* WMnGa2O8 (space group No. 65): PBEsol volume per atom 10.2 Å^3/atom
* SrMg$_2$PtGe (space group I4mm), (1 0 0) surface plane, thickness t = 4.4 Å: HSE06 (remark: doubtful: it includes the strain energy of another functional's geometry) E$_{surf}$ 0.92 J/m2
* Nb$_4$W$_2$RuCu (space group R-3m): PBEsol DOS near E$_F$ (about ±0.4 eV) 0.606 states/eV per atom
* Bi$_2$O$_3$ (space group Pbcn): HISS calculated band gap E$_g$ 3.42 eV; vs lab value: Bi2O3 (α, monoclinic, P21/c): band gap 2.8 eV
* Ca5In2 (space group C2/c), Hg substituting for In, 1 in 8: vdW-DF3-opt1 (remark: doubtful: it includes the strain energy of another functional's geometry) ΔE$_{sub}$ 0.09 eV
* Y$_2$Al (space group Pnma), (0 1 0) surface plane, thickness t = 7.6 Å: BEEF-vdW E$_{surf}$ 1.22 J/m2
* Ca$_2$Pd$_3$Ag (space group R-3m), neutral vacancy on the Pd sublattice (VPd), 24-atom supercell: PBEsol DOS near E$_F$ (about ±0.4 eV) 0.420 states/eV per atom
* Rh3Cu2Ag2 (space group Cmcm): LDA DOS near E$_F$ (about ±0.4 eV) 0.981 states/eV per atom, maximum spin magnetic moment on a single atom 0.000 μ_B
* W$_{13}$Cr$_3$ (space group Amm2): HSEsol DOS near E$_F$ (about ±0.4 eV) 0.362 states/eV per atom
* Heusler MnFe$_2$Ge, (1 1 0) surface plane, thickness t = 6.0 Å: SevenNet-l3i5 (machine-learned potential) E$_{surf}$ 1.43 J/m2
* beta′-Mg$_9$Si$_5$, In replacing Mg (InMg) (4-fold site), sublattice concentration 1/18: HSE06 ΔE$_{sub}$ 0.94 eV
* MgMoPt6 (space group P4/mmm), neutral Mo-on-Pt antisite (next to 4 Mg and 8 Pt), 32-atom cell, from the pure elements: HSE06 (remark: doubtful: it includes the strain energy of another functional's geometry) ΔE$_f$ 2.09 eV
* Hf$_5$Te$_4$ (space group I4/m), (1 1 0) surface plane, thickness t = 22.5 Å: PBEsol work function 3.56 eV
* Be2HgZnSe4 (space group Cm): HSE06 a 13.15 Å, lattice parameter b 3.897 Å, c-axis lattice parameter 6.779 Å, ρ$_{calc}$ 5.818 g/cc, average nearest-neighbor distance 2.311 Å, angle between the a and c axes of the conventional cell 99.76 deg
* BaAgSi (space group P63/mmc), (11-20) surface, 6.6 Å film: LDA DOS near E$_F$ (about ±0.2 eV) 0.761 states/eV per atom
* Ti$_6$RuFe (space group I4/mmm), (1 0 0) surface plane, thickness t = 10.6 Å: PBEsol E$_{surf}$ 2.09 J/m2
* VNi5, (110) film, about 9 Å thick ({311} on the underlying cubic axes): vdW-DF2 DOS near E$_F$ (about ±0.2 eV) 0.997 states/eV per atom
* Mn$_3$Fe$_3$Co$_5$Si$_5$ (space group R3m): HSE06 (remark: doubtful: it includes the strain energy of another functional's geometry) enthalpy of formation -0.18 eV atom⁻¹
* Lu4S5O3 (space group Cm): PBEsol calculated band gap E$_g$ 2.17 eV
* BaAu$_2$InSn (space group I-4m2), (1 0 0) surface plane, thickness t = 9.3 Å: TM calculated band gap E$_g$ 0.00 eV
* rock-salt ZnO, Cd replacing Zn (CdZn), sublattice concentration 1/16: r²SCAN ΔE$_{sub}$ 1.06 eV
* TiAlN (space group I-4m2), neutral Al vacancy, 30-atom cell, from the pure elements: r²SCAN ΔE$_f$ 0.82 eV
* Rb$_2$Pt$_3$S$_4$ (space group Fmmm), Bi replacing S (BiS), sublattice concentration 1/16: vdW-DF2 net μ$_{spin}$ per cell 1 μ_B, maximum spin magnetic moment on a single atom 0.193 μ_B
* TaVSi (space group Pnma), (0 0 1) surface plane, thickness t = 7.8 Å: HSE12s work function 4.34 eV
* Y$_5$CN$_4$ (space group R-3m): HSE06 (remark: doubtful: it includes the strain energy of another functional's geometry) enthalpy of formation -1.44 eV atom⁻¹
* ZnB2CrO6 (space group R-3), neutral Zn vacancy defect (v_Zn), 40-atom cell: r2SCAN+rVV10 DOS near E$_F$ (about ±0.4 eV) 0.188 states/eV per atom, spin polarization near the Fermi level 99.75 %, net μ$_{spin}$ per cell 6 μ_B, maximum spin magnetic moment on a single atom 1.966 μ_B
* NiAu, (001) film, about 14 Å thick, with Pd for the outermost Au: PBEsol DOS near E$_F$ (about ±0.2 eV) 1.077 states/eV per atom, spin polarization near the Fermi level -59.47 %, maximum spin magnetic moment on a single atom 0.759 μ_B
* LaIrAl$_2$ (space group Cmcm): r²SCAN DOS near E$_F$ (about ±0.2 eV) 0.665 states/eV per atom
* NaAlSe$_2$ (space group C2/m), neutral Se-on-Na antisite defect (SeNa), 48-atom supercell: r²SCAN net μ$_{spin}$ per cell 1 μ_B, maximum spin magnetic moment on a single atom 0.391 μ_B
* chalcopyrite ZnSiAs$_2$ (space group I-42d): HSE06 calculated width of the largest electronic gap close to E$_F$ 1.784 eV, calculated gap between the highest occupied and lowest unoccupied levels 1.784 eV; vs lab value: band gap 1.74 eV (chalcopyrite, 300 K)
* Be$_4$B (space group P4/nmm), (1 0 0) surface plane, thickness t = 10.0 Å: PBEsol work function 4.89 eV
* RhPdNiAl (space group F-43m), Zn replacing Ni (ZnNi), sublattice concentration 1/8: WC (remark: doubtful) net μ$_{spin}$ per cell 5.54 μ_B